Relaxed structures from a DFT study of interstitial Mg at the threading screw (c-type) dislocation in AlN (P63mc)

They can include metastable forms and reference structures, such as a clean host or a free molecule. Learned potentials proposed many of the starting structures, and made any amorphous part.

The defect in the dipole's cell (Al336MgN336, charge +1, net moment 1 μB), relaxed in r2SCAN:
673
Lattice="17.0646 -18.8737 2.4891 20.2065 18.8737 -2.4891 0 0 9.9566" pbc="T T T"
N 26.653 11.684 -1.407
N 17.392 11.665 -1.31
N 15.866 14.325 -1.271
N 20.475 11.685 -1.188
N 23.564 11.694 -1.223
N 18.934 14.393 -1.06
Al 14.233 9.885 -1.018
N 22.027 14.399 -1.023
Al 26.673 9.885 -0.867
Al 15.799 7.219 -0.825
Al 25.102 7.204 -0.752
Al 17.359 9.871 -0.756
Al 15.813 12.525 -0.803
N 20.472 17.099 -0.752
Al 18.899 7.183 -0.65
Al 23.563 9.89 -0.685
Al 25.13 12.579 -0.662
Al 17.339 4.501 -0.566
Al 22.003 7.187 -0.628
Al 20.46 9.879 -0.645
Al 18.918 12.569 -0.597
Al 22.023 12.579 -0.555
Al 20.442 4.493 -0.483
Al 23.55 4.494 -0.547
Al 17.372 15.248 -0.455
Al 20.479 15.267 -0.352
N 34.338 1.792 -0.175
N 4.914 4.507 -0.095
Al 1.808 0.881 0.124
Al 4.906 0.885 0.109
N 7.981 4.622 0.101
Al 14.104 -0.923 0.192
Al 26.477 -0.924 0.176
Al 35.96 0.871 0.193
N 9.336 2.083 0.181
Al 7.947 0.93 0.259
N 31.09 1.753 0.307
N 32.835 4.493 0.285
Al 32.797 0.849 0.392
N 9.599 7.217 0.4
Al 15.761 -3.582 0.488
Al 6.458 3.599 0.491
N 11.16 9.909 0.539
N 11.069 -4.506 0.607
N 11.158 4.513 0.587
N 29.787 -4.51 0.685
Al 29.612 -1.551 0.677
Al 11.064 1.506 0.677
N 29.719 4.519 0.704
Al 12.664 -3.529 0.827
Al 7.981 6.356 0.809
N 12.709 7.213 0.758
Al 26.586 -6.367 0.872
Al 28.052 -3.853 0.889
Al 9.449 3.78 0.886
N 28.189 7.197 0.887
N 14.261 9.906 0.884
N 12.871 1.967 1.034
Al 31.309 3.576 0.993
N 26.637 9.879 1.033
N 7.989 -4.485 1.067
N 28.134 1.854 1.12
N 26.587 4.529 1.105
N 14.277 4.557 1.091
N 15.815 7.211 1.076
N 25.071 7.202 1.144
N 17.371 9.885 1.142
N 15.834 12.571 1.091
Al 11.136 -6.286 1.188
N 31.413 -1.917 1.209
N 9.574 -1.731 1.235
Al 11.118 6.311 1.165
N 18.9 7.176 1.249
N 23.543 9.899 1.215
N 25.102 12.596 1.24
Al 9.577 -8.99 1.332
Al 29.748 -6.303 1.28
N 17.338 4.472 1.334
Al 29.78 6.302 1.304
N 21.989 7.184 1.273
Al 12.673 9.003 1.318
N 20.456 9.888 1.254
N 18.925 12.592 1.302
N 22.011 12.599 1.345
N 4.917 -4.476 1.363
N 20.432 4.471 1.418
N 23.523 4.483 1.355
N 17.398 15.292 1.441
Al 9.574 -3.613 1.52
N 6.442 -1.773 1.543
N 25.057 1.793 1.516
Al 28.177 3.675 1.53
Al 28.224 8.989 1.476
Al 14.231 11.689 1.486
N 20.479 15.297 1.546
Al 8.026 -6.298 1.562
N 15.76 1.748 1.569
N 18.867 1.767 1.65
N 21.97 1.772 1.644
Al 12.7 3.686 1.556
Al 14.233 6.345 1.573
Al 26.647 6.325 1.634
Al 15.789 9.003 1.626
Al 31.361 -3.665 1.666
N 3.367 -1.771 1.695
N 34.421 -1.771 1.702
Al 29.642 1.038 1.666
Al 25.105 8.992 1.721
Al 26.662 11.654 1.677
Al 17.331 6.293 1.808
Al 23.546 6.297 1.847
Al 18.902 8.976 1.804
Al 22.006 8.984 1.837
Al 17.365 11.662 1.769
Al 15.835 14.323 1.789
Al 6.483 -3.608 1.931
N 20.387 -0.926 1.95
N 23.446 -0.928 1.949
Al 15.765 3.605 1.906
Al 25.086 3.619 1.923
Al 20.441 6.287 1.903
Al 20.466 11.673 1.889
Al 23.567 11.682 1.856
N 17.283 -0.933 1.975
N 26.365 -0.886 2.017
N 1.8 0.922 2.025
N 4.906 0.932 2.015
Al 18.931 14.357 2.02
Al 3.378 -3.603 2.099
N 14.082 -0.979 2.111
N 7.952 0.946 2.125
Al 26.58 0.931 2.138
N 35.946 0.922 2.089
Al 18.874 3.597 2.059
Al 21.982 3.599 2.063
Al 22.03 14.37 2.055
N 18.859 -3.617 2.242
N 21.969 -3.618 2.247
Al 7.893 -0.881 2.235
Al 10.674 -0.703 2.216
N 29.209 -0.691 2.172
Al 14.129 0.946 2.181
Al 17.304 0.908 2.321
Al 20.415 0.907 2.339
Al 23.517 0.911 2.299
N 32.761 0.936 2.3
Al 20.499 17.06 2.323
N 18.865 -14.382 2.358
N 20.423 -6.302 2.426
N 15.745 -3.622 2.383
N 25.083 -3.617 2.379
Al 32.807 -0.985 2.353
Al 1.822 -0.912 2.41
Al 4.91 -0.91 2.357
Al 35.985 -0.92 2.429
N 10.982 1.015 2.447
N 6.476 3.626 2.397
N 15.738 -14.39 2.471
N 17.312 -11.698 2.536
N 20.424 -11.683 2.494
N 18.87 -8.997 2.523
N 21.978 -8.981 2.548
N 17.314 -6.306 2.489
N 23.539 -6.306 2.513
N 23.522 -11.643 2.607
N 15.765 -9.01 2.644
Al 18.843 -1.786 2.644
Al 21.923 -1.786 2.643
N 14.201 -11.687 2.724
N 25.099 -8.99 2.727
N 14.208 -6.344 2.695
N 12.635 -3.683 2.732
N 28.164 -3.675 2.744
Al 15.727 -1.771 2.718
Al 24.936 -1.779 2.731
Al 27.834 -1.845 2.671
Al 3.36 1.781 2.7
N 9.553 3.707 2.745
N 8.027 6.336 2.708
N 26.645 -6.315 2.774
Al 6.441 1.79 2.788
Al 17.322 -15.302 2.915
Al 20.426 -15.296 2.877
N 12.647 -8.997 2.902
Al 20.413 -4.485 2.893
Al 34.405 1.747 2.875
N 31.299 3.67 2.886
N 11.085 -11.681 3.025
Al 17.318 -4.484 2.958
Al 23.513 -4.489 2.962
Al 4.911 4.488 2.981
Al 14.217 -15.311 3.116
Al 18.878 -12.601 3.052
Al 21.972 -12.586 3.088
Al 20.425 -9.89 3.11
Al 18.875 -7.19 3.067
Al 21.969 -7.18 3.085
N 11.088 -6.306 3.089
Al 9.493 1.862 3.052
N 11.159 6.289 3.066
Al 15.776 -12.605 3.167
Al 17.333 -9.905 3.157
Al 23.513 -9.868 3.22
N 9.54 -8.992 3.231
Al 15.788 -7.21 3.198
N 29.791 -6.245 3.181
Al 14.239 -4.542 3.176
Al 26.591 -4.512 3.249
Al 7.978 4.532 3.232
N 29.743 6.301 3.209
N 12.71 8.985 3.217
Al 14.233 -9.895 3.345
Al 25.064 -7.194 3.264
Al 12.722 -1.961 3.318
Al 32.91 4.53 3.318
Al 12.677 -12.584 3.424
N 9.431 -3.722 3.389
N 28.099 3.731 3.422
N 28.197 8.989 3.376
N 14.268 11.69 3.383
Al 26.636 -9.867 3.469
Al 12.682 -7.204 3.488
N 7.965 -6.329 3.463
Al 31.415 1.944 3.465
N 12.666 3.53 3.452
N 14.247 6.278 3.467
N 26.611 6.338 3.533
Al 9.567 7.204 3.47
N 15.809 8.981 3.524
Al 11.128 -9.893 3.643
Al 28.192 -7.171 3.576
N 31.401 -3.544 3.58
N 25.086 8.998 3.62
Al 11.126 9.904 3.618
N 26.645 11.67 3.577
Al 11.104 -4.517 3.673
N 29.649 1.32 3.662
Al 11.074 4.506 3.685
N 17.346 6.268 3.707
N 23.536 6.277 3.75
N 18.916 8.966 3.703
N 22.005 8.98 3.738
N 17.391 11.66 3.663
N 15.881 14.337 3.673
Al 9.573 -7.208 3.849
Al 29.737 -4.453 3.766
N 6.441 -3.574 3.841
N 10.967 -1.362 3.808
N 15.78 3.563 3.797
N 25.071 3.58 3.831
Al 29.761 4.517 3.774
N 20.446 6.268 3.803
Al 12.662 7.198 3.847
N 20.475 11.682 3.79
N 23.562 11.698 3.755
Al 29.506 -0.513 3.942
N 18.947 14.381 3.919
N 3.358 -3.573 3.999
N 26.581 0.883 4.013
N 18.88 3.57 3.957
N 21.979 3.57 3.962
Al 28.215 7.207 3.958
Al 14.226 9.889 3.962
N 22.033 14.399 3.956
N 7.913 -0.862 4.082
N 14.117 0.865 4.095
Al 14.194 4.489 4.145
Al 26.666 9.878 4.116
Al 7.979 -4.593 4.185
Al 9.294 -2.053 4.212
N 17.301 0.874 4.214
N 20.419 0.877 4.238
N 23.52 0.875 4.202
Al 12.446 1.763 4.247
Al 27.985 2.044 4.17
Al 26.604 4.59 4.202
Al 15.774 7.19 4.152
Al 25.086 7.221 4.227
Al 17.351 9.863 4.22
Al 15.818 12.534 4.166
N 20.509 17.099 4.224
N 1.825 -0.877 4.308
N 4.898 -0.874 4.255
N 32.973 -0.857 4.265
N 36.026 -0.871 4.32
Al 18.887 7.178 4.326
Al 20.455 9.876 4.333
Al 23.557 9.896 4.295
Al 25.129 12.582 4.317
Al 4.919 -4.504 4.443
Al 17.309 4.49 4.409
Al 23.533 4.501 4.434
Al 21.993 7.189 4.352
Al 18.92 12.561 4.383
Al 22.022 12.58 4.425
N 18.879 -1.816 4.543
N 21.984 -1.814 4.545
Al 20.428 4.491 4.495
Al 17.39 15.24 4.519
Al 31.581 -1.954 4.644
N 15.796 -1.828 4.613
N 25.1 -1.805 4.631
N 3.384 1.81 4.6
Al 15.699 1.801 4.589
Al 25.077 1.811 4.62
Al 20.489 15.266 4.625
Al 6.448 -1.806 4.682
N 28.262 -1.705 4.653
N 6.522 1.812 4.689
Al 18.855 1.804 4.719
Al 21.974 1.804 4.721
N 17.314 -15.27 4.814
N 20.428 -15.263 4.777
N 20.434 -4.504 4.793
Al 3.374 -1.81 4.78
Al 34.5 -1.826 4.752
N 34.433 1.815 4.776
N 17.325 -4.513 4.857
N 23.561 -4.501 4.864
N 9.702 1.863 4.909
N 4.94 4.499 4.883
N 14.197 -15.28 5.009
N 18.877 -12.584 4.952
N 21.988 -12.568 4.989
N 20.435 -9.886 5.011
N 18.881 -7.201 4.967
N 21.994 -7.187 4.986
Al 17.337 -0.884 5.048
Al 20.425 -0.885 5.031
N 15.761 -12.588 5.067
N 17.328 -9.905 5.056
N 23.546 -9.867 5.119
N 15.786 -7.236 5.097
N 14.264 -4.622 5.071
N 26.707 -4.467 5.14
Al 23.523 -0.874 5.053
Al 26.663 -0.87 5.077
Al 1.833 0.883 5.103
Al 4.944 0.882 5.098
N 8.058 4.521 5.122
Al 17.318 -17.098 5.224
N 14.212 -9.889 5.244
N 25.117 -7.184 5.16
N 12.912 -2.082 5.151
Al 14.301 -0.927 5.22
Al 8.135 0.925 5.189
Al 36.009 0.877 5.172
N 32.912 4.585 5.218
N 12.656 -12.553 5.316
Al 18.881 -3.582 5.321
Al 21.982 -3.583 5.322
N 31.492 2.018 5.315
Al 18.879 -14.398 5.436
N 26.673 -9.873 5.367
N 12.651 -7.214 5.39
Al 15.788 -3.598 5.449
Al 32.955 0.901 5.409
N 9.611 7.202 5.368
Al 15.781 -14.404 5.549
N 11.096 -9.894 5.544
N 28.244 -7.178 5.471
Al 20.43 -6.281 5.505
Al 25.085 -3.575 5.468
Al 6.483 3.583 5.485
N 11.159 9.892 5.517
Al 17.335 -11.702 5.613
Al 20.428 -11.689 5.573
Al 18.883 -8.99 5.6
Al 21.976 -8.975 5.629
Al 17.338 -6.291 5.563
Al 23.533 -6.278 5.598
N 11.091 -4.51 5.572
N 11.178 4.508 5.578
Al 23.516 -11.664 5.694
Al 15.798 -9.008 5.724
N 9.543 -7.205 5.749
N 29.821 -4.445 5.662
Al 11.188 -1.497 5.656
N 29.75 4.461 5.696
N 12.705 7.197 5.744
Al 14.243 -11.679 5.798
Al 25.084 -8.977 5.804
Al 14.269 -6.352 5.789
Al 26.646 -6.274 5.838
Al 28.206 -3.483 5.832
Al 9.581 3.535 5.807
Al 8.02 6.299 5.779
Al 12.8 -3.776 5.86
N 28.192 7.198 5.859
N 14.263 9.886 5.86
Al 12.684 -8.998 5.981
N 9.381 -1.962 6.024
Al 29.779 1.692 5.975
N 27.976 1.989 6.002
Al 31.472 3.748 6.038
N 14.264 4.487 6.028
N 15.809 7.188 6.048
N 26.65 9.898 6.016
Al 11.132 -11.679 6.11
N 7.976 -4.553 6.088
N 26.575 4.571 6.104
N 25.069 7.219 6.126
N 17.377 9.863 6.118
N 15.863 12.524 6.063
Al 11.134 -6.305 6.154
N 12.678 1.738 6.192
Al 11.115 6.289 6.155
N 18.903 7.17 6.226
N 20.46 9.885 6.233
N 23.546 9.906 6.194
N 25.114 12.607 6.216
Al 9.579 -8.993 6.309
Al 29.739 -6.259 6.252
N 4.917 -4.47 6.342
N 17.339 4.474 6.312
N 23.531 4.472 6.334
Al 29.781 6.3 6.272
N 21.993 7.181 6.252
Al 12.675 8.989 6.295
N 18.932 12.583 6.283
N 22.018 12.601 6.324
N 20.439 4.467 6.395
N 17.404 15.277 6.423
Al 9.553 -3.679 6.547
N 31.59 -1.872 6.461
N 25.1 1.74 6.526
N 15.809 1.774 6.493
Al 12.678 3.618 6.482
Al 14.228 6.299 6.526
Al 28.232 8.995 6.455
Al 14.243 11.667 6.453
N 20.488 15.297 6.523
Al 8.02 -6.34 6.566
N 34.538 -1.79 6.648
N 6.494 -1.744 6.578
N 18.887 1.767 6.621
N 21.992 1.762 6.624
Al 28.129 3.722 6.59
Al 26.642 6.354 6.629
Al 15.79 8.983 6.598
Al 31.378 -3.691 6.689
N 3.39 -1.768 6.681
Al 25.11 9.009 6.703
Al 17.379 11.636 6.747
Al 26.687 11.687 6.654
Al 17.333 6.29 6.786
Al 23.551 6.293 6.826
Al 18.908 8.968 6.783
Al 22.011 8.984 6.815
Al 23.578 11.69 6.833
Al 15.874 14.258 6.788
Al 6.49 -3.603 6.911
N 20.437 -0.928 6.93
N 23.559 -0.937 6.943
Al 15.771 3.608 6.883
Al 25.093 3.599 6.902
Al 20.446 6.283 6.881
Al 20.475 11.671 6.868
N 26.789 -1.016 7.011
N 17.337 -0.932 6.952
N 1.824 0.923 7.004
N 4.95 0.933 6.993
Al 18.88 3.597 7.033
Al 21.989 3.593 7.043
Al 18.94 14.355 6.995
Al 22.04 14.374 7.033
N 17.331 -17.065 7.125
Al 3.385 -3.6 7.082
N 14.298 -0.94 7.083
Al 26.69 0.899 7.137
N 35.977 0.921 7.077
N 8.158 0.98 7.11
N 18.88 -3.617 7.221
N 21.992 -3.622 7.22
Al 8.127 -0.943 7.182
Mg 30.232 -0.646 7.154
Al 11.566 0.725 7.177
Al 14.353 0.887 7.191
N 18.883 -14.38 7.336
Al 4.951 -0.907 7.34
Al 17.343 0.909 7.294
Al 20.435 0.906 7.318
Al 23.544 0.903 7.294
N 32.878 0.9 7.28
Al 20.503 17.057 7.307
N 15.772 -14.374 7.448
N 20.433 -6.304 7.405
N 15.771 -3.624 7.354
N 25.11 -3.636 7.357
N 11.275 -0.992 7.415
Al 1.848 -0.911 7.393
Al 33.051 -0.949 7.372
Al 36.044 -0.921 7.42
N 6.496 3.621 7.381
N 17.325 -11.691 7.514
N 20.436 -11.687 7.474
N 18.878 -8.997 7.501
N 21.988 -8.99 7.528
N 17.325 -6.307 7.464
N 23.547 -6.306 7.496
N 23.547 -11.675 7.59
N 15.775 -8.999 7.624
Al 18.882 -1.786 7.625
Al 21.983 -1.791 7.617
N 14.225 -11.657 7.698
N 25.105 -9 7.7
N 14.224 -6.331 7.689
N 26.662 -6.335 7.724
N 12.696 -3.699 7.718
N 28.234 -3.668 7.74
Al 15.805 -1.788 7.739
Al 25.115 -1.787 7.667
N 29.737 1.189 7.735
Al 3.385 1.782 7.675
Al 6.512 1.771 7.723
N 9.609 3.686 7.712
N 8.038 6.342 7.671
Al 17.343 -15.297 7.894
Al 20.443 -15.296 7.855
N 12.65 -8.99 7.881
Al 17.335 -4.489 7.933
Al 20.429 -4.485 7.871
Al 23.529 -4.485 7.949
Al 34.429 1.763 7.875
N 31.349 3.655 7.924
Al 18.887 -12.6 8.031
N 11.095 -11.678 8.013
Al 18.883 -7.19 8.045
Al 12.755 -1.852 8.015
Al 4.921 4.478 7.962
Al 14.254 -15.286 8.073
Al 15.79 -12.592 8.144
Al 21.984 -12.595 8.069
Al 17.339 -9.9 8.136
Al 20.431 -9.893 8.089
Al 21.977 -7.185 8.064
N 11.094 -6.281 8.055
N 11.163 6.307 8.057
Al 23.526 -9.887 8.194
N 9.545 -8.976 8.21
Al 15.8 -7.204 8.185
Al 25.076 -7.202 8.228
N 29.788 -6.293 8.155
Al 14.27 -4.525 8.203
Al 26.62 -4.535 8.176
Al 8.006 4.542 8.161
N 29.743 6.287 8.167
N 12.714 8.991 8.195
Al 14.243 -9.877 8.326
Al 31.318 1.828 8.316
Al 9.52 1.964 8.303
Al 12.716 -12.537 8.407
Al 26.636 -9.884 8.444
N 9.586 -3.519 8.444
Al 28.192 -1.962 8.362
N 12.819 3.726 8.353
Al 32.933 4.514 8.353
N 14.288 6.331 8.427
N 28.2 8.982 8.353
N 14.274 11.676 8.356
Al 12.685 -7.194 8.461
N 8.006 -6.272 8.46
N 31.466 -3.764 8.54
N 28.169 3.602 8.468
N 26.634 6.299 8.522
Al 9.567 7.202 8.454
N 15.823 8.995 8.5
Al 11.13 -9.883 8.624
Al 28.189 -7.191 8.556
Al 11.145 4.517 8.643
N 25.096 8.991 8.599
Al 11.124 9.887 8.596
Al 11.178 -4.498 8.67
Al 29.782 -4.521 8.749
N 17.36 6.277 8.688
N 23.545 6.271 8.725
N 18.921 8.97 8.683
N 22.01 8.979 8.715
Al 9.591 -7.19 8.84
N 6.472 -3.559 8.801
N 11.278 1.375 8.779
N 15.812 3.576 8.793
N 25.084 3.563 8.794
Al 29.787 4.514 8.768
N 20.454 6.268 8.781
Al 12.679 7.209 8.814
N 29.895 -1.387 8.866
N 18.899 3.57 8.933
N 21.991 3.568 8.941
Al 28.224 7.197 8.944
N 3.375 -3.572 8.98
N 26.683 0.828 9.038
N 14.333 0.867 9.039
Al 8.062 -4.484 9.142
N 8.137 -0.861 9.097
Al 28.331 1.799 9.117
Al 14.275 4.595 9.144
Al 9.814 -1.758 9.25
N 4.952 -0.873 9.232
N 32.991 -0.898 9.232
N 17.354 0.874 9.194
N 20.439 0.875 9.217
N 23.544 0.871 9.187
Al 12.954 2.058 9.177
Al 26.644 4.521 9.178
Al 31.558 -2.041 9.297
N 1.836 -0.881 9.29
N 36.017 -0.886 9.317
Al 4.949 -4.492 9.418
N 18.844 -1.816 9.524
N 21.944 -1.824 9.511
N 25.01 -1.85 9.55
Al 6.556 -1.799 9.596
N 15.713 -1.813 9.641
N 3.353 1.81 9.574
N 6.444 1.828 9.619
Al 15.805 1.807 9.629
Al 25.131 1.805 9.575
Al 18.888 1.806 9.706
Al 21.993 1.805 9.701
N 17.324 -15.268 9.794
N 20.44 -15.264 9.754
N 17.297 -4.506 9.835
N 20.414 -4.506 9.771
N 23.525 -4.517 9.848
Al 3.405 -1.807 9.751
Al 34.482 -1.84 9.764
N 18.877 -12.583 9.931
N 18.867 -7.198 9.946
N 12.531 -1.86 9.873
N 14.209 -15.275 9.976
N 15.763 -12.585 10.045
N 21.989 -12.578 9.969
N 17.319 -9.897 10.036
N 20.428 -9.889 9.99
N 21.977 -7.196 9.963
Al 17.294 -0.883 10.037
Al 20.399 -0.888 10.006
Al 23.478 -0.892 10.005
N 23.534 -9.884 10.092
N 15.76 -7.206 10.082
N 25.078 -7.239 10.129
N 26.58 -4.653 10.069
N 14.182 -4.521 10.094
Al 17.336 -17.095 10.206
N 14.207 -9.886 10.225
N 27.861 -2.137 10.191
N 12.664 -12.568 10.307
N 26.667 -9.882 10.347
Al 18.861 -3.582 10.299
Al 21.961 -3.586 10.302
Al 18.886 -14.398 10.414
N 12.636 -7.204 10.359
Al 25.06 -3.607 10.426
Al 15.785 -14.401 10.524
N 11.095 -9.894 10.521
N 28.227 -7.2 10.463
Al 17.324 -6.283 10.546
Al 20.419 -6.282 10.483
Al 17.334 -11.698 10.592
Al 20.429 -11.692 10.55
Al 18.877 -8.988 10.579
Al 21.97 -8.982 10.604
Al 23.517 -6.294 10.568
Al 23.517 -11.674 10.664
Al 15.786 -8.991 10.704
N 9.546 -7.197 10.736
Al 14.245 -11.679 10.783
Al 25.065 -9.007 10.782
Al 14.227 -6.297 10.761
Al 12.68 -8.988 10.959
Al 11.13 -11.683 11.083
N 17.295 -17.071 12.107
